We ran DFT-HSE06 on the monoclinic VTaO₄ (010) surface (P2₁/c) (4.7 Å thick film) and found that its IP is 7.03 eV. When the orthorhombic WSnS₃Se (110) surface (Imm2) (10.2 Å thick film) is calculated with DFT-HSE06 (remark: doubtful: it includes the strain energy of another functional's geometry), the surface energy σ is 0.23 J m⁻².